DFT results

LaZn4Ga2 in Cmmm was studied in DFT-HSE06 (remark: without LO-TO splitting), where its highest zone-center phonon frequency equals 219 cm-1.